DFT results

1. Sc2YAl2N5 (R3m): PET-OMat-S+D3(BJ) (machine-learned potential) volume 11 Å³ per atom
2. GaSc2Y3N6 (P4/mmm): r²SCAN formation energy -1.6 eV per atom
3. AlInP2 (P-4m2), (110)-plane biaxial strain: +1.5%, cell clamped out of plane: BEEF-vdW energy relative to the unstrained cell 5.021 meV/atom, mean in-plane stress, positive in tension 2.217 GPa
4. BaO3 (Aea2), at 2.5 GPa: optB88-vdW volume 16 Å³ per atom
5. In5P4Sb (Imm2), ε_biax = -1.2% in the (100) plane: r²SCAN calculated band gap 0.5 eV
6. CsNaPdH2 (I4mm), +1.5% biaxial strain in the (001) plane: GGA-PBEsol (remark: doubtful) mean electronic relative permittivity 7.876, long-wavelength refractive index (mean over directions) 2.807
7. TiRh7 (Fm-3m): PET-MAD-S 1.6 (machine-learned potential) lowest optical phonon at the zone centre (negative if imaginary) 104.2 cm⁻¹
8. NbHfS2Te2 (P3m1): rVV10 formation energy -0.9 eV per atom
9. InAu2Hf (P4/mmm): HSE06 bulk modulus 103 GPa
10. C5P4 (R3c), at 1.5 GPa: r²SCAN+D3(BJ) (remark: without LO-TO splitting) highest zone-center phonon 1558 cm⁻¹
11. AlAu3 (P4/mmm): vdW-DF-cx (remark: doubtful) mean Fermi velocity 10.57 10⁵ m/s
12. AgCaSb (P63mc): SevenNet-0+D3(BJ) (machine-learned potential) lowest optical phonon at the zone centre (negative if imaginary) 66.73 cm⁻¹
13. Al4W2Nb5Ti (I4mm): MACE-MPA-0 (machine-learned potential) formation energy -0.2 eV per atom
14. Nd2PSb (P4/mmm), lattice fixed to that of La2PSb: LDA (VWN) magnetic moment 1.5 μB per atom
15. Cs2LiAlCl6 (Fm-3m): HSE06 volume 26 Å³ per atom
16. In2AgNi (P-3m1): HSE06 calculated band gap 0.0 eV